Crystal & Case & Method & Directionally averaged hole effective mass (harmonic mean) [m0] & Elastic strain energy [meV per atom] & avg. in-plane σ_2D (tension > 0) [N/m] \\
\hline
tin disulfide & two-dimensional crystal, in-plane strain: +1.5%, biaxial & DFT (LDA) & 0.448 & 4.405 & 1.358 \\